Calculated properties

KHgC2N2I (space group Cmcm, No. 63), neutral antisite I on the Hg sublattice (I_Hg), supercell size: 28 atoms by LDA (remark: doubtful) => net spin magnetic moment per cell 0.005 Bohr magnetons, maximum local spin moment 0.000 Bohr magnetons
chalcopyrite CdSiAs2, Y at the Cd position (Y_Cd), sublattice concentration 1/8 by r2SCAN+D3(BJ) (remark: doubtful: the moment doesn't fit the electron count, so bands are partly filled on this k-mesh) => net spin magnetic moment per cell 0.826 Bohr magnetons, maximum local spin moment 0.135 Bohr magnetons
In6Al2P5As3 (space group P1, No. 1), Sn at the P position (Sn_P) (site 3 of 5), sublattice concentration 1/10 by DD-RSH-CAM (remark: doubtful) => net spin magnetic moment per cell 0.000 Bohr magnetons, maximum local spin moment 0.000 Bohr magnetons
Li2CaPbCl6 (space group R3, No. 146), neutral antisite Ca on the Li sublattice (Ca_Li) (site 2 of 2), supercell size: 30 atoms by r2SCAN => net spin magnetic moment per cell 1 Bohr magnetons, maximum local spin moment 0.349 Bohr magnetons